Crystal & Symmetry & System & Theory & Remark & Result \\
\hline
orthorhombic Au$_{4}$InSb$_{3}$ & Cmmm, no. 65 & biaxial ε$_{∥}$ = -1.5%, (010) plane & BEEF-vdW & - & near-Fermi-level density of states (DOS, window half-width ≈ 0.2 eV) 0.505 states/eV per atom; energy relative to the unstrained structure 4.425 meV atom⁻¹; ⟨σ$_{∥}$⟩ (tension positive) -2.148 GPa \\
triclinic C$_{18}$H$_{10}$F$_{3}$NO$_{6}$S$_{4}$ & P$\bar{1}$, no. 2 & at 3 GPa & rVV10 & - & maximum distance from F to its first-shell neighbors 1.370 Å; relative change in volume ΔV/V$_{0}$ -12.34 % \\
rhombohedral Li$_{2}$TaBiO$_{6}$ & R3, no. 146 & - & HSE06+BSE & - & E$_{b}$ (lowest direct exciton) 0.452 eV; optical reflectivity at a wavelength of 589 nm 19.00 %; index of refraction at 589 nm 2.546 \\
TiRuSb2O8 & Amm2 & - & SevenNet-0 (machine-learned potential) & without LO-TO splitting & ω$_{max}$(Γ) 813 cm⁻¹ \\
monoclinic CrAgTe$_{4}$ & P2/m, no. 10 & - & DFT-HSE06 & - & near-Fermi-level density of states (DOS, window half-width ≈ 0.4 eV) 0.269 states/eV per atom; maximum atom-resolved spin moment 3.236 μB \\
rhombohedral CsTcF$_{6}$ & R$\bar{3}$m, no. 166 & biaxial ε$_{∥}$ = -1.5%, (0001) plane & DFT-PBEsol & doubtful: the average over energy may be far from the value at the Fermi level itself, and can even change the other way & near-Fermi-level density of states (DOS, window half-width ≈ 0.2 eV) 1.892 states/eV per atom \\
CuBi2O6 & C2 & - & MACE-MPA-0 (machine-learned potential) & - & volume 13.6 Å³/atom \\
monoclinic RbNbCl$_{6}$ & C2/m, no. 12 & in the RbVCl$_{6}$ lattice & DFT-HSE06 & - & calculated direct band gap 3.415 eV \\
trigonal PtAuSb$_{2}$ & P$\bar{3}$m1, no. 164 & - & DFT-PBEsol & - & near-Fermi-level density of states (DOS, window half-width ≈ 0.2 eV) 0.436 states/eV per atom; average band velocity magnitude at E$_{F}$ 6.711 10⁵ m/s \\
monoclinic Mg$_{2}$PbO$_{4}$ & C2/m, no. 12 & - & DFT-r2SCAN & - & mean distance d$_{avg}$ of the 6 nearest atoms from the Pb site 2.198 Å \\
Mg3SnPb2As3Sb3 & Cm & - & DFT-PBEsol & - & volume 31.3 Å³/atom \\
SmB5C & P4mm & - & DFT-HSE06 & - & calculated E$_{g}$ 0.00 eV \\